1. CsSn (I-4, tetragonal): r²SCAN ρ_calc 3.94 g/cm³, energy relative to the most stable decomposition products 65 meV atom⁻¹, cohesive energy 2.33 eV per atom